With HSEsol+SOC, we obtain for 2H-TaS<sub>2</sub> (-1.5% axial strain in the [1-100] direction) a calculated E<sub>g</sub> of 0.00 eV.